Calculated properties

RPBE predicts that diffusion of the Rh self-interstitial along the coincidence interface of RhAl(110) with O-terminated α-quartz SiO2(0001) (10:6 coincidence cell, rotation angle 0°, SiO₂ strained by 0.9% and -1.1%) (remark: the same calculation in r2SCAN missed its lab check; an idealized interface; metastable, as the host can rebuild around the defect; not relaxed in its magnetic state) has a ΔE_seg (reference: same defect in bulk RhAl, negative = segregation favored) of -5.50 eV.
PBEsol predicts that diffusion of the interstitial O along the Σ3 (111)[1-10] symmetric tilt grain boundary in CsCl-type RhAl (remark: not checked against measurements) has a ΔE_seg (reference: same defect in bulk RhAl, negative = segregation favored) of -1.19 eV.